DFT results

| crystal | symmetry | system | method | result |
|---|---|---|---|---|
| Mg3ZnIn | C2/m | - | DFT (r2SCAN) | DOS near EF (about ±0.4 eV) 0.360 states/eV per atom |
| L10 VIr | P4/mmm | Pb substituting for Ir, 1 in 16 | optB88-vdW | DOS near EF (about ±0.4 eV) 0.947 states/eV per atom |
| MgTi2Pd4Zn | R-3m | point defect Pd_Mg (q = 0), calculated in a cell of 32 atoms | hybrid DFT (HSE06) | DOS near EF (about ±0.4 eV) 0.613 states/eV per atom |
| CuO | P42/mmc | point defect Te_Cu, 1 out of 16 | hybrid DFT (HSE06) | DOS near EF (about ±0.4 eV) 0.380 states/eV per atom |
| Bi4As3 | R-3m | - | DFT (r2SCAN) | DOS near EF (about ±0.4 eV) 0.506 states/eV per atom |
| Ti3Ru2Cu | P4/mmm | Pd substituting for Cu, 1 in 4 | r²SCAN+rVV10 | DOS near EF (about ±0.4 eV) 0.611 states/eV per atom |
| Mo3Al8 | C2/m | - | MGGAC | DOS near EF (about ±0.4 eV) 0.156 states/eV per atom |
| Ni5InP | P4/mmm | - | vdW-DF2 | DOS near EF (about ±0.4 eV) 0.404 states/eV per atom |
| Nb5Cu4Si4 | I4/m | - | BEEF-vdW | DOS near EF (about ±0.4 eV) 0.344 states/eV per atom |
| Ta2WMo | F-43m | Nb substituting for Mo, 1 in 8 | r²SCAN+SOC | DOS near EF (about ±0.4 eV) 0.766 states/eV per atom |
| CrHfAs2 | P-3m1 | - | mBEEF | DOS near EF (about ±0.4 eV) 0.415 states/eV per atom; max. atomic spin moment ms 3.275 μ_B |
| Hf4SSe4Te3 | P1 | - | MGGAC | DOS near EF (about ±0.4 eV) 0.146 states/eV per atom |